First-principles data

1. Ni3Fe (Fm-3m, cubic): DFT-LDA net magnetic moment 1.1 μB per atom [experimental value: Ni3Fe (Cu3Au type, Pm-3m): saturation moment per atom = 1.2 μB (ordered, approximate)]
2. Cr2AuPb2 (I41/amd): GGA-PBE formation energy 0.4 eV per atom